Simulation summary

Crystal  Space group  Method  Remark  Lattice thermal conductivity κ⊥ (normal to c) at room temperature [W/(m K)]
SnTiS4  I-4, tetragonal  DFT (PBEsol)  doubtful: two programs disagree under PBEsol  0.830
Al5InN6  P31m, trigonal  r2SCAN meta-GGA  doubtful  81.32